compound	space group	functional	volume [Å³/atom]
K3Ni4F12	Im-3m	r2SCAN meta-GGA	12.8
Cl<sub>3</sub>Cs<sub>4</sub>Na	No. 221	r2SCAN+rVV10	47.2